| formula | space group | theory | ΔHf [eV atom⁻¹] |
|---|---|---|---|
| LaNi2In2 | C2/m | r2SCAN+rVV10 | -0.45 |